Calculations on diffusion of the pair of substitutional S and a vacancy on Al sites along the Σ5 (310)[001] symmetric tilt grain boundary in CsCl-type NiAl with RPBE (remark: not checked against measurements; the defect's lowest form includes an antisite, and might come apart) yield a segregation energy relative to the same defect in bulk NiAl (negative = favourable) of -1.60 eV.
Calculations on diffusion of the interstitial O along the coincidence interface of NiAl(110) with Ru(0001) (8:15 lattice match, 30° rotation, strains of -0.2% and -2.2% in Ru) with RPBE (remark: the same calculation in r2SCAN missed its lab check; an idealized interface) yield a segregation energy relative to the same defect in bulk NiAl (negative = favourable) of -0.63 eV.